At the r2SCAN level, the nickel magnesium carbide Ni3MgC [Pm-3m] shows a highest Gamma-point phonon wavenumber of the calculated cell of 685.3 cm⁻¹.

According to SG4, the Zr-Ti-Ag-In compound ZrTiAg2In2 [P-4m2] has a highest Gamma-point phonon wavenumber of the calculated cell of 215.7 cm⁻¹ and a mixing enthalpy with respect to F-43m ZrAgIn and F-43m TiAgIn of 9.250 meV/atom.

According to HSE06+D3(BJ), ThK2I2Br4 [C2/m] has a highest Gamma-point phonon wavenumber of the calculated cell of 179.9 cm⁻¹.

At the HSE06 level, the Al-Co-Rh-Ni compound AlCoRhNi [Pmmm] (remark: doubtful) shows a highest Gamma-point phonon wavenumber of the calculated cell of 340.9 cm⁻¹.